r²SCAN gives neutral gallium on the phosphorus site in GaFe₅P in P4/mmm, no. 123 (28 atoms/cell) a density of electronic states g(E) within roughly 0.4 eV on either side of the Fermi level of 0.545 states/eV per atom, a degree of spin polarisation around EF of -27.45 %, a net μ_spin per cell of 45.92 μB and a largest atomic spin magnetic moment of 2.555 μB.